Mo(CO)6 adsorbed on a full inhibitor layer of 1-octanethiol (bound by OctSH → C8H17S* + ½ H2; 5.9 per nm²) on clean Mo(110) (1.54 nm² of surface per supercell) was studied in r²SCAN+rVV10 (remark: not checked against measurements), where its adsorption energy for molecular (undissociated) adsorption, negative if favorable equals -0.38 eV. Within r²SCAN + Boltzmann transport with a constant mean free path, CaCd2 (Imma) (r2SCAN structure, axes a < b < c) (remark: this method missed its lab check; a component's sign depends on the scattering that is assumed; the bands' parts of the mean Hall coefficient nearly cancel, so unequal scattering could change even its sign) is found to have an ordinary R_H (B ∥ a, B → 0, 295 K) of 0.670 ×10⁻¹⁰ m³/C, an ordinary low-field Hall coefficient R_H for B ∥ b at 295 K (negative for electrons) of 0.172 ×10⁻¹⁰ m³/C, an initial slope dρ_H/dB of the ordinary Hall resistivity at 295 K for B ∥ c (negative if electron-like) of -0.518 ×10⁻¹⁰ m³/C and an ordinary ⟨R_H⟩ (295 K, B → 0, orientation average) of 0.108 ×10⁻¹⁰ m³/C. one O atom replacing one Si atom 0.5 Å under the Si-terminated (112) face of MoSi2 in its tetragonal form (O shifts off the site during geometry optimization) was studied in BEEF-vdW on rescaled rev-vdW-DF2 geometries (remark: the same calculation in rev-vdW-DF2 missed its lab check on pure metals), where its substitutional formation energy E_f (μ_O from gaseous H2O minus H2, μ_Si from bulk solid Si) equals 0.37 eV and its E_seg (vs. equivalent site 4.4 Å deep, negative when this site is preferred) equals -3.29 eV. Within r²SCAN on HSE06 geometries, the C_O defect in monoclinic gallium oxide (charge +3, spin 1/2, on the O site with 3 Ga at a mean 1.91 Å, about C1 symmetry, nucleus: O with 1 C at 1.40 Å and 2 Ga at 1.95 to 2.04 Å, 1.4 Å from the atom with the most spin) (remark: this charge is never the stable one; in a test radical the isotropic part was over 25% off the all-electron value) is found to have a ¹⁷O isotropic hyperfine coupling constant of -34.6 MHz and a uniaxial hyperfine constant b of the oxygen-17 nucleus (A∥ = a + 2b) of -16.2 MHz. The reaction TaCl5 → TaCl4* + Cl* at a full inhibitor layer of aniline (bound by aniline → C6H6N* + ½ H2; 1.9 per nm²), less one molecule per cell, on bare Ru(0001) (1.57 nm² cell, gas at 10 Pa) was studied in transition-state theory on rev-vdW-DF2//r²SCAN+rVV10 (remark: not checked against measurements; with estimated vibrations), where its Arrhenius activation energy for reaction from the adsorbed state (400 °C) equals 0.39 eV, its base-10 logarithm of the unimolecular rate constant from the adsorbed state in s⁻¹ at 400 °C equals 10.3, its log10 of the reverse rate constant in s⁻¹ at 400 °C equals 6.4 and its log10 of the one-way (forward) rate per site in s⁻¹ at 400 °C, with no reverse reaction equals 4.0. Within GGA-PBEsol, the band of the skeletal bend at Si bonded to C, two O and Si (mixed with the skeletal bend at CH2 bonded to two C; the lower in wavenumber of 2 such; one mode per cell) at the reacting site after the step Si-H* + Si(nPr)(OMe)3 → Si-Si(nPr)(OMe)2* + MeOH on Si(100)-(2×1)-H phase with all dimers doubly occupied as H–Si–Si–H (computational cell 1.2 nm² in area) (remark: the product may have lower forms; less sure, as it couples to atoms that were held) is found to have a vibrational frequency in the harmonic approximation of 287 cm-1. The (O_i + Si_In) complex in bixbyite indium oxide (Ia-3) (charge 0, spin 1/2, on the In site with 6 O at a mean 2.19 Å, about C1 symmetry, nucleus: Si with 4 O at 1.62 to 1.68 Å, part of the defect, 3.49 Å from the atom with the most spin) was studied in HSE (remark: this charge is never the stable one), where its atomic spin population (Voronoi partitioning) equals 0.007 electrons, its net s-electron spin within the atom's projector augmented-wave sphere equals 0.001 electrons, its spin-up minus spin-down p occupation in the atom's PAW sphere equals 0.005 electrons and its N_d↑ − N_d↓ in the atom's PAW sphere equals 0.005 electrons. the gas-phase ion-pair formation e⁻ + VO(OMe) → V(OMe)⁺ + O⁻ + e⁻ was studied in B2GP-PLYP-D3(BJ)//ωB97X-D3(BJ) (remark: not checked against measurements), where its reaction threshold energy from thermochemistry at 0 K equals 11.66 eV. Within transition-state theory on rev-vdW-DF2//r²SCAN+rVV10, the reaction Ru(tmm)(CO)3 → Ru(tmm)(CO)2* + CO (Ru(tmm)(CO)3 = tricarbonyl(trimethylenemethane)ruthenium) at a full inhibitor layer of pivalic acid (bound by tBuCOOH + OH* → C5H9O2* + H2O; 2.8 per nm²), less one molecule per cell, on a-SiO2 with an OH site density of 4.1 sites/nm² (cell footprint 1.45 nm², gas pressure set to 10 Pa) (remark: not checked against measurements; one patch of a glass that a learned potential made; the slab has a lower form; with estimated vibrations) is found to have a base-10 logarithm of the unimolecular rate constant from the adsorbed state in s⁻¹ at 250 °C of -6.3. Within BEEF-vdW on rev-vdW-DF2 geometries, an ordered monolayer of the carboxylic acid C12H24O2 (R-COOH → RCOO* + H*, R = undecyl, H* on a surface anion) on bare monoclinic HfO2(001) (2.53 molecules per nm², 2 per cell) (remark: this kind of calculation missed its lab check; such changes were mostly too negative; includes a rearrangement of the surface) is found to have a work function change upon coating (vacuum level shift, no band bending) of -1.67 eV. The reaction [C2H3O2]* + Ru(EtCp)(dmpd) → dmpd* + [C2H3O2]Ru(EtCp) (Ru(EtCp)(dmpd) = (2,4-dimethylpentadienyl)(ethylcyclopentadienyl)ruthenium) at a full inhibitor layer of acetic acid (bound by AcOH + NH2* → C2H3O2* + NH3; 4.3 per nm²), less one molecule per cell, on amorphous Si3N4 with 4.3 NH2 and 4.3 NH per nm² (1.16 nm² cell) was studied in rev-vdW-DF2//r²SCAN+rVV10 (remark: not checked against measurements; from a constrained structure, not a true saddle; its edge-sharing tetrahedra may be unusually reactive; one patch of a glass that a learned potential made; the slab has a lower form), where its transition-state energy relative to the separated reactants equals 4.06 eV and its ΔE‡ (from the adsorbed state) equals 4.97 eV. Within ωB97X-D3(BJ), the gas-phase reaction MoCl5 + Si(OCH3)(OSiH3)3 → Mo(OSi(OSiH3)3)Cl4 + CH3Cl (second reactant: a molecular model of a methoxy group; surface modeled: silica) is found to have a S(TS) − S(separated reactants) at 298 K and 1 bar on the doublet spin surface of -232.0 J/(mol K) and a zero-point energy of the doublet transition state relative to the separated reactants of -2.2 kJ mol⁻¹.